[DFT (PBEsol)] WSi2 (space group I4/mmm), C11b-type structure, isotropic in-plane tensile strain in (110), perpendicular lattice spacing optimized (remark: past the first instability in r2SCAN): mean in-plane true stress (at 10% biaxial strain) = 33.2 GPa, mean in-plane true stress (at 12% biaxial strain) = 35.2 GPa, mean in-plane true stress (at 14% biaxial strain) = 36.2 GPa, mean in-plane true stress (at 15% biaxial strain) = 36.4 GPa, mean in-plane true stress (at 16% biaxial strain) = 36.3 GPa, mean in-plane true stress (at 17% biaxial strain) = 35.6 GPa